Calculated properties

ErHfSi2Zn (space group P4/nmm, no. 129) by DFT-r2SCAN (remark: 4f moments left out) => magnetization M 0.0 Bohr magnetons per atom
AlMoS5Zr (space group Cm, no. 8) by r2SCAN+rVV10 => magnetization M 0.0 Bohr magnetons per atom